Computed values

When the reaction Ru(hfac)2(CO)2* → Ru(hfac)(CO)2* + hfac* on Ru(0001) precovered with 23.9 B per nm² (1.59 nm² cell, hfac: hexafluoroacetylacetonate) is calculated with optB88-vdW//rev-vdW-DF2 (remark: the same calculation in rev-vdW-DF2 missed its lab check on clean surfaces' barriers; the surface itself rearranges; the search may have missed a lower arrangement of the layer; the clean surface was searched harder than the layer; only an estimate, as no saddle converged; the clean surface's value is doubtful; it binds differently on the clean surface), the energy of the transition state less that on the clean surface, both relative to the gas is 1.93 eV.
We ran rev-vdW-DF2 on the decomposition of adsorbed Ir(acac)3 to adsorbed Ir(acac)2 and adsorbed acetylacetonate on the iridium (211) surface precovered with 2.2 boron atoms per square nanometer (1.82 nm² cell, acac: acetylacetonate) (remark: this method missed its lab check on clean surfaces' barriers; DFT didn't follow the whole path; the clean surface's value is doubtful) and found that its energy of the transition state less that on the clean surface, both relative to the gas is -0.31 eV.